DFT results

the reaction AlH(N(CH3)2)* → Al(N(CH3)2)* + H* on Al/Co-terminated CoAl(110) / optB88-vdW//rev-vdW-DF2 (remark: the same calculation in rev-vdW-DF2 missed its lab check) / reaction barrier measured from the adsorbed reactant 0.04 eV
free sheet of graphene, etch step O3(g) → O (on 2 C) + O2 (near the surface, with no covalent bond to it) (O3 breaking its O-O bond), 1.30 nm² cell / r2SCAN+rVV10 (remark: its electronic state is in doubt) / ΔE_ZPE for the barrier measured from the adsorbed state -0.02 eV / ΔZPE of the transition state relative to the separated reactants 0.00 eV / zero-point energy contribution to the adsorption energy prior to reaction 0.02 eV / ZPE correction to the reaction energy (separated reactants → product) 0.02 eV
clean Pt(111) surface, one impact of a neutral 6.8 eV Xe atom, incident at 45° from the normal, on a line that passes 1.30 Å from Pt at the top and 0.93 Å from Pt at the top, slab at 0 K, at the moment of the greatest force on the projectile / PBEsol on r2SCAN geometries (remark: not checked against measurements; one trajectory, not a mean) / E_pot relative to the resting slab plus the isolated projectile 2.27 eV
Cu in Fm-3m, under a constant hydrostatic pressure of 4 GPa, in tension along [111], other stresses relaxed, stress and strain counted from the hydrostatic state / DFT (r2SCAN) (remark: past the first instability in r2SCAN) / stiffness of the softest long-wavelength acoustic mode at a tensile strain of 12.5% -3.2 GPa / stiffness of the softest long-wavelength acoustic mode at a tensile strain of 15% -8.7 GPa / stiffness of the softest long-wavelength acoustic mode at a tensile strain of 18.8% -15.6 GPa
amorphous SiO₂ with 4.1 OH per 100 Å² of surface, reaction O-[C3H9Si]* + Ru(EtCp)2 → O-Ru(EtCp)* + [C3H9Si]EtCp (Ru(EtCp)2 = bis(ethylcyclopentadienyl)ruthenium) at a full inhibitor layer of (diethylamino)trimethylsilane (bound by SiMe3(NEt2) + H* → SiC3H9* + C4H11N; 2.8 per nm²), less one molecule per cell,, 1.45 nm² cell / r2SCAN+rVV10 (remark: not checked against measurements; one patch of a glass that a learned potential made; the slab has a lower form) / ΔE, separated reactants → adsorbed products 2.68 eV / ΔE, separated reactants → separated products 3.60 eV
gaseous InHFCl, name: chlorofluorohydridoindium / ωB97M-V//ωB97X-D3(BJ) (remark: not checked against measurements) / first vertical ionization energy 11.68 eV / AIE 10.97 eV / vertical electron affinity 0.25 eV / adiabatic electron affinity 1.61 eV / anion vertical electron detachment energy (VEDE) 2.67 eV
amorphous Ta₂O₅ with 4.7 OH per 100 Å² of surface, reaction C4H12NSi* + H2O → C4H13NOSi + H* at a full inhibitor layer of bis(dimethylamino)dimethylsilane (bound by SiMe2(NMe2)2 + H* → SiC4H12N* + C2H7N; 3.1 per nm²), 1.27 nm² cell, gas at 10 Pa / transition-state theory on r2SCAN+rVV10 (remark: this method missed its lab check on layers' densities and losses; a higher saddle may lie on the way; one patch of a glass that a learned potential made; the loss may only thin the layer; the slab has a lower form; with estimated vibrations) / base-10 logarithm of the per-site net rate in s⁻¹ at 150 °C, assuming no competing reactions -11.2 / base-10 logarithm of the per-site net rate in s⁻¹ at 250 °C, assuming no competing reactions -9.1 / base-10 logarithm of the per-site net rate in s⁻¹ at 350 °C, assuming no competing reactions -7.6 / base-10 logarithm of the per-site net rate in s⁻¹ at 450 °C, assuming no competing reactions -6.5
1,3-dimethylimidazol-2-ylidene adsorbed on TiN(111), with a full layer of NH in the places of the next N, coverage 1.08 per nm², intact / vdW-DF2 (remark: not checked against measurements; an idealized termination) / adsorption energy (negative if bound) -0.56 eV
amorphous In-Ga-Zn oxide (In:Ga:Zn = 5:1:3), Ga atom (bonded to 5 O; 3.75 Å from the defect) at interstitial H (charge -1; as a hydroxyl; nearest metals Zn at 2.4 Å, In at 2.6 Å, In at 2.7 Å, In at 2.7 Å and In at 2.8 Å) / HSE06 on r2SCAN geometries (remark: such values missed their lab check; a learned potential made the glass; it may ionize in a larger cell; metals trap two of the electrons, and in HSE06 such forms are almost never as stable as charge +1) / ⁷¹Ga quadrupole coupling C_Q (eQV_zz/h) -26.3 MHz
amorphous In-Ga oxide (In:Ga = 1:1), O atom (bonded to 1 In and 2 Ga; 1.64 Å from the defect) at interstitial H (charge +1; as a hydroxyl; nearest metals Ga at 2.3 Å, Ga at 2.3 Å, Ga at 2.5 Å, Ga at 2.9 Å and In at 3.2 Å) / HSE06 on r2SCAN geometries (remark: such values missed their lab check; a learned potential made the glass) / ¹⁷O quadrupolar coupling constant C_Q -4.92 MHz
N-for-O substitution with extra F near the interface of a-SiO₂ capping a-InGaZnO₄ (model 2), 3.5 Å into the amorphous InGaZnO4 from interface 1 / HISS (remark: one site in one model; a metastable level in HSE06; the glass itself may hold the carrier; includes a wider rearrangement of the stack; an unsure charge correction; the same calculation in HSE06 missed its lab check) / +3/+2 CTL referenced to the VBM of amorphous InGaZnO₄ 2.83 eV
polar orthorhombic (Pca21) ZrO₂ with Al on 6.25% of the cation sites and compensating vacancies on 1.56% of the O sites, clamped to the polar phase's (001) plane at +3% biaxial strain, in its own lowest orientation, one quasi-random Zr30Al2O63 cell / r2SCAN+rVV10 (remark: not checked against measurements) / E_rel (reference: monoclinic film) 64.3 meV per formula unit
CaSb2 in P21/m, r2SCAN structure, axes b < a < c / hybrid DFT (HSE06) (remark: without dispersion, so weakly bound layers or chains may lie too far apart) / average Fermi velocity 5.77 ×10⁵ m/s
gaseous GeF3Cl, name: chlorotrifluorogermane / ωB97X-D3(BJ) / germanium–fluorine distance (centre to ligand) 1.702 Å / Ge–Cl distance 2.083 Å / Cl–Ge–F valence angle 111 ° / fluorine–germanium–fluorine angle 108 °
beta-Si3N4 in P63/m, Mg on Si's site, charge 0, spin 1, about Cs symmetry, nucleus: N with 2 Si at 1.73 to 1.74 Å and 1 Mg at 1.98 Å, with the most spin / r2SCAN on HSE06 geometries (remark: in a test radical the isotropic part was over 25% off the all-electron value) / ¹⁴N isotropic hyperfine coupling constant 21.0 MHz / axial part b of the ¹⁴N hyperfine interaction (A∥ = a_iso + 2b) 16.7 MHz
wurtzite GaN with Gd on 33.3% of the cation sites, (0001) film at +3% biaxial strain, one quasi-random Ga32Gd16N48 cell / r2SCAN+rVV10 / ECN of Ga 3.9 / mean bond distance of Ga to its bonded neighbours 1.996 Å / ECN of Gd 4.2 / mean bond distance of Gd to its bonded neighbours 2.294 Å / ECN of N 3.5 / mean bond distance of N to its bonded neighbours 2.048 Å
bare amorphous HfO2, recoil ejection of O from the surface, kick along the outward normal to the O atom, which has 2 O-Hf bonds to the surface and is outermost, 1.19 nm² cell at 0 K, one trajectory after a recoil of 10.46 eV / r2SCAN molecular dynamics (remark: a learned potential made the glass) / force on O at 4.93 fs (positive back toward the surface) 5.39 eV/Å / force on O at 10.66 fs (positive back toward the surface) 5.84 eV/Å / force on O at 16.67 fs (positive back toward the surface) 3.75 eV/Å / force on O at 25.9 fs (positive back toward the surface) 1.53 eV/Å / force on O at 36.91 fs (positive back toward the surface) 0.99 eV/Å / force on O at 49.61 fs (positive back toward the surface) 0.60 eV/Å
Rh₃Pb₂Se₂ (rhodium lead selenide) in R-3m, r2SCAN structure / HSE06 + Boltzmann transport with a constant mean free path (remark: not checked against measurements) / orbital contribution to the transverse MR ratio (3-axis avg., B·λ = 100 T·nm) 0.48 % / orbital contribution to the transverse MR ratio (3-axis avg., B·λ = 1000 T·nm) 19 % / relative resistivity change from orbital motion in a longitudinal magnetic field, averaged over three axes at Bℓ = 100 T nm 0.28 % / relative resistivity change from orbital motion in a longitudinal magnetic field, averaged over three axes at Bℓ = 1000 T nm 14 %
amorphous Ga-Zn oxide (Ga:Zn = 5:1), O atom (neighbours Ga at 1.90 Å (which has 3 O), Ga at 1.91 Å (5 O), Ga at 1.97 Å (5 O); 3.41 Å from the defect) at an O vacancy (charge +1; the missing O was bonded to 3 Ga; nearest metals Ga at 1.9 Å, Ga at 2.1 Å, Ga at 2.4 Å, Ga at 2.4 Å and Ga at 3.2 Å) / HSE06 on r2SCAN geometries (remark: a learned potential made the glass; this form is never the stable one in HSE06) / s-orbital spin population in the atom's PAW sphere 0.007 electrons / l = 1 projected spin population in the atom's PAW augmentation sphere 0.059 electrons
reaction Ni(cyclo[CCHCHCHCH])(Cp)* → Ni(Cp)* + cyclo[CCHCHCHCH]* on Si-terminated NiSi2(111) / rev-vdW-DF2 / nickel-carbon distance in the activated complex (bond being broken) 2.59 Å / magnitude of the imaginary vibrational wavenumber at the saddle point, slab kept rigid 36 1/cm / q_ads(TS), net Bader charge -1.77 e / ZPE correction to the forward barrier -0.01 eV
initial complex of PtCl₂(CO)₂ with AlI₃ on the gas-phase ligand-exchange pathway to PtClI(CO)₂ + AlClI₂, singlet / ωB97M-V//ωB97X-D3(BJ) (remark: not checked against measurements) / relative enthalpy at 298 K (vs. separated reactants) -80.9 kJ mol⁻¹
the gas-phase dissociative ionization e⁻ + Ni(CO)2(PF3) → Ni(CO)(PF3)⁺ + CO + 2 e⁻ / r2SCAN-D4//ωB97X-D3(BJ) (remark: not checked against measurements; the double hybrid and the other functionals disagree) / thermodynamic threshold energy at 0 K 9.93 eV
intermediate complex on the reactant side of the transition state for the gas-phase insertion MoCl₄ + SiH₂ → Mo(SiH₂Cl)Cl₃, triplet / r2SCAN-D4//ωB97X-D3(BJ) (remark: not checked against measurements) / relative enthalpy at 298 K (vs. separated reactants) -111.0 kJ mol⁻¹
Cu₂O(100) with 5.6×10¹⁴ cm⁻² bridging OH (copper native oxide model), reaction CoCp2 → Co(C5H5)* + C5H5* (CoCp2 = bis(cyclopentadienyl)cobalt), 1.43 nm² cell, gas at 10 Pa / transition-state theory on r2SCAN+rVV10 (remark: this method missed its lab check on sticking probabilities; a higher saddle may lie on the way; a lower path may exist; a spin crossing wasn't calculated; its electronic state is in doubt; the product can fall back, so it assumes a further step that takes 1 s; with estimated vibrations) / base-10 logarithm of the per-site net rate in s⁻¹ at 150 °C, assuming no competing reactions -18.9 / base-10 logarithm of the per-site net rate in s⁻¹ at 250 °C, assuming no competing reactions -18.0 / base-10 logarithm of the per-site net rate in s⁻¹ at 350 °C, assuming no competing reactions -17.4 / base-10 logarithm of the per-site net rate in s⁻¹ at 450 °C, assuming no competing reactions -16.9
decomposition of molecularly adsorbed CN to surface-bound C and N on the ruthenium (0001) face with a pre-existing N adlayer of 5.9 atoms/nm², 1.02 nm² cell / harmonic transition-state theory on optB88-vdW//rev-vdW-DF2 (remark: the same calculation in rev-vdW-DF2 missed its lab check on clean surfaces' barriers) / decadic logarithm of the forward rate coefficient in s⁻¹ at 200 °C -11.9 / decadic logarithm of the forward rate coefficient in s⁻¹ at 300 °C -7.6 / decadic logarithm of the forward rate coefficient in s⁻¹ at 400 °C -4.6 / log10(k_rev/s⁻¹) at 300 °C, per site at unit coverages -1.8
a rearranged form of bare C54-TiSi2(001), after adsorbing 11.5 Cl per nm², 1.57 nm² cell / r2SCAN+rVV10 (remark: a rebuilt layer, which a real surface needn't reach) / mean q_Bader(Ti) before modification, lifted surface Ti bonded to 5 added Cl atoms 1.18 e / mean net Bader charge after modification, lifted surface Ti atoms bonded to 5 added Cl atoms 1.87 e / mean bond length before surface treatment for the retained back bonds to silicon of a lifted surface titanium atom binding 5 added Cl 2.591 Å / mean intact Ti–Si back-bond length after modification for a raised surface Ti atom bound to 5 added Cl 2.490 Å
hydrogen-terminated Si(001) 2×1 surface, band of the bend of SiH bonded to three Si (4 modes per cell) at the reacting site before the step BH3(g) + H* → BH2* + H2(g) (at a surface Si atom), 2.4 nm² cell / r2SCAN+rVV10 / harmonic vibrational frequency (intensity-weighted average) 628 1/cm / harmonic wavenumber with deuterium substituted for hydrogen 463 1/cm
S-doped Σ5 (310)[001] symmetric tilt grain boundary in bcc Mo, interstitial, 6.37 solute atoms per nm² / PBEsol + Landauer transport (remark: the same calculation in r2SCAN missed its lab check on pure metals' clean boundaries; the solute changed the boundary's structure; may not be converged) / added area-specific resistance vs. the undoped boundary 0.709 fΩ m² / RA product 1.35 fΩ m² / R̄ 63.0 % / Landauer G/A 0.4680 ×10¹⁵ S/m²
Mo–Sb pair (neutral atoms, isolated), lowest electronic state found, relative to the separate atoms / scalar-relativistic MP2 (remark: not checked against measurements; less sure, as one determinant describes the pair poorly) / energy relative to the separated atoms at R = 1.6 Å 21.19 eV
gas-phase dissociation tBuCOOH → (CH3)3CCO2 + H, parent molecule: pivalic acid / PBE0-D3(BJ)//ωB97X-D3(BJ) (remark: not checked against measurements) / BDE at 0 K 4.39 eV
clean W(110) surface, Co atom (in C6H5CoO; bonded to 6 C, and to 3 W of the surface) of the adsorbed product of the step CoCp(CO)2 → Co(C5H5)(CO)* + CO*, coverage 0.88 per nm² / RPBE ΔSCF on r2SCAN+rVV10 geometries (remark: not checked against measurements; the product may have lower forms; less sure for a transition metal in a compound) / core-level Co 2p3/2 binding-energy shift (relative to Co bonded to 7 C in gaseous CoCp(CO)2, after adding the adsorbate-free surface's work function) -2.63 eV
Au2ScAl in Fm-3m / DFT (r2SCAN) (remark: not checked against measurements; the lattice has imaginary phonons at 295 K in one or more functionals) / spin-summed Fermi surface area 29.5 Å⁻² / average Fermi velocity 8.29 ×10⁵ m/s / DOS at EF 0.457 states/(eV atom)